We ran r²SCAN+rVV10 with HSE06 band edges on I41md TaP(001) on Pnma GeSe(100) (remark: this method failed a lab check: a barrier's change between two metals on one substrate) and found that its ΦBn is 0.10 eV and its ΦBp is 1.23 eV.